| compound | space group | functional | bulk modulus B_0 [GPa] |
|---|---|---|---|
| PbSc4Te3 | I4/mmm | r2SCAN meta-GGA | 65 |